Computed values

CrLa2O6 (001) in C2/c, #15, 12.0 Å film; BEEF-vdW; valence band maximum below the vacuum level 5.42 eV
Fe3B2 in P4/mbm, (101) surface, 7.5 Å film; r²SCAN (remark: doubtful); WF 4.32 eV
Al2Ga4AsSb5 in P1, #1, point defect Ga(Al)[0] (next to 4 Sb), 36-atom cell, from the pure elements; TM (remark: doubtful: it includes the strain energy of another functional's geometry); E_form -0.11 eV
Sn2NiBa (11-20) in R-3m, #166, 6.5 Å film; r2SCAN+rVV10; WF 3.34 eV
rocksalt SrO, point defect Br(O), 1 in 16; DSH; calculated largest energy gap near the Fermi level 5.372 eV; calculated occupied-unoccupied gap 0.000 eV; vs expt.: undoped SrO (Fm-3m): band gap = 5.8 eV
Mo3W4 (11-20) in R3m, #160, 6.7 Å film; r²SCAN; density of states within about 0.2 eV of the Fermi energy 0.823 states/eV per atom
ScHI2 in R3m, #160; rVV10; modulus of rigidity (Hill average) 15.98 GPa; Young's modulus (Voigt–Reuss–Hill average) 41.01 GPa; single-crystal elastic constant C11 85.33 GPa; single-crystal elastic constant C12 31.58 GPa; single-crystal elastic constant C13 9.08 GPa; single-crystal elastic constant C33 40.76 GPa
Sc2FePt in P4/mmm, (110) surface, 11.2 Å film; PBEsol; net magnetic moment μ 0.20 Bohr magnetons per atom
SnZn5Y6 in C2/m, #12; PBEsol; density of states within about 0.4 eV of the Fermi energy 0.770 states/eV per atom
In8Au3Ag in P422, #89; HSE06; atomic volume 22.4 Å3/atom
AgCdTi4 in Pmmn, #59; HISS; calculated band gap 0.00 eV
Hf2CuGe in P21/m; SCAN+rVV10; calculated band gap 0.00 eV
AlZr6As2, (10-10) film, about 13 Å thick (on the ordered crystal's own axes), with Hf for the outermost Zr; r²SCAN; density of states within about 0.2 eV of the Fermi energy 0.872 states/eV per atom
Ga2NiFe in P4/mmm, #123; LDA; density of states within about 0.4 eV of the Fermi energy 0.588 states/eV per atom
In2AlNAs2 in P3m1, (11-20) surface, 5.9 Å film; HSEsol; valence band maximum below the vacuum level 5.46 eV
barite-type TlO4Cl (001), 7.5 Å film; r²SCAN; E_vac − E_CBM 2.10 eV